Formula	Space group	System	Method	Remark	Result	experimental value
Si₃C₂Ge	C222₁, no. 20	(110) face, 13.6 Å thick	DFT (PBE)	doubtful: it includes the strain energy of another functional's geometry	surface energy 1.17 J/m²	-
Ba3SiO5	I4/mcm	-	DFT (PBEsol)	-	formation energy -3.01 eV atom⁻¹	-
PaPt3	P63/mmc	(0001) surface, 7.5 Å film	r2SCAN+SOC	-	DOS within ~0.2 eV of E_F 0.924 states/eV per atom	-
B20 NiSi	P213	(001) surface, 8.9 Å film	DFT (r2SCAN)	-	WF 4.80 eV	NiSi (Pnma): work function = 4.84 eV
fct FePt	-	neutral Fe-on-Pt antisite defect (Fe_{Pt}), 32-atom simulation cell, Pt-rich chemical potentials	DFT (PBEsol)	-	defect formation enthalpy ΔH_f 1.22 eV	-
ZrSnS4	P2/m	sheet, 1 layer	hybrid DFT (HSE06)	-	calculated smallest direct gap 1.829 eV	-
YZrCl₂	R3m, no. 160	free-standing 2D crystal, layer count 2	r2SCAN+D3(BJ)	doubtful	WF 4.95 eV	-
FeB-type YNi	-	(010) face, 8.2 Å thick	SevenNet-l3i5 (machine-learned potential)	-	surface energy 0.94 J/m²	-